Computed values

β-Si3N4(0001) with NH2 and NH coverages of 6.0 and 6.0 nm⁻², band of the antisymmetric Mo-Cl stretch of Cl bonded to Mo (mixed with the skeletal bend at Mo bonded to four Cl and N; one mode per cell) at the reacting site before the step N-MoCl4* + NH3 → N-MoCl3(NH2)* + HCl (earlier: MoCl5 binds at N-H and loses Cl as HCl; one surface proton had also moved), 1.5 nm² cell | rev-vdW-DF2 (remark: such values missed their lab check in r2SCAN+rVV10; less sure, as it couples to atoms that were held) | harmonic vibrational wavenumber ν̃ 370 cm-1
theta-Al2O3, F–H complex (F_O–H_i), charge 0, at a 3-fold site of O, C1 symmetry, local vibrational mode: the 3rd highest of 3, a bend or wag of H across its bonds to Al and Al | r²SCAN | ω_harm 1215 cm-1
α-cristobalite SiO2(101) with a single-silanol density of 4.9 nm⁻², band of the skeletal bend at C bonded to Mo and O (mixed with the skeletal bend at Mo bonded to five C and O; the highest in wavenumber of 4 such; 2 modes per cell) at the reacting site after the step Mo(CO)6 → Mo(CO)5* + CO, 1.6 nm² cell | rev-vdW-DF2 (remark: such values missed their lab check in r2SCAN+rVV10; the product may have lower forms) | intensity-weighted centroid of the harmonic frequencies 591 cm-1
clean Si(001)-2×1, band of the bend of SiH bonded to three Si (2 modes per cell) at the reacting site after the step SiHCl3(g) → SiCl3* + H* (at the two atoms of one dimer (bare Si and bare Si)), 2.4 nm² cell | r²SCAN+rVV10 (remark: the product may have lower forms) | intensity-weighted centroid of the harmonic frequencies 615 cm-1 | harmonic frequency with H replaced by D 459 cm-1
polar orthorhombic HfO2 (Pca21), vacancy–H complex (Va_O–H_i), charge +1, at a 3-fold site of O, C1 symmetry, local vibrational mode: the 2nd highest of 3 | RPBE at r²SCAN's lattice (remark: the H fills the vacancy) | ω_harm 984 cm-1